Computed values

PBEsol gives oxygen incorporated on the nitrogen sublattice (next to 3 Al and 1 Ga) in orthorhombic ordered Ga0.5Al0.5N (space group Pmn2_1) (site fraction 1/16) a unit-cell parameter a of 3.142 angstrom, a length of lattice vector b of 5.497 angstrom, a c-axis lattice parameter of 5.107 angstrom, an avg. dopant–NN distance (4 neighbors) of 2.024 angstrom and a relative change in mean atomic volume of 1.069 %. PBEsol gives the (010) facet of orthorhombic CaMgF4 (space group Cmmm) (14.3 Å thick film) an E_vac − E_CBM of 2.60 eV. PBE predicts that a neutral magnesium vacancy defect in triclinic Li3Mg2 (space group P-1) (35-site supercell) has an electronic DOS in a window of about ±0.4 eV centered on the Fermi energy of 0.465 states/eV per atom. PBE+D3(BJ) predicts that a sheet of BiSbTe3 (space group R3m) (2 layers) (remark: doubtful) has a valence band maximum below the vacuum level of 4.85 eV. PBE0@PBE gives the (010) facet of monoclinic GeSi2N4 (space group P2_1/m) (4.4 Å thick film) a calculated band gap of 2.67 eV. PET-OMAD-S (machine-learned potential) gives the (110) facet of orthorhombic NaAuPb (space group Fmmm) (7.3 Å thick film) an E_surf of 0.52 J/m^2. revPBE gives the (0001) surface of Li3Ga2 (space group R-3m) (4.6 Å film) a work function φ of 2.12 eV. PBE predicts that gallium incorporated on the silicon sublattice (site 3 of 6) in monoclinic Si6CGe5 (space group Cm) (site fraction 1/18) has an electronic DOS in a window of about ±0.4 eV centered on the Fermi energy of 0.107 states/eV per atom.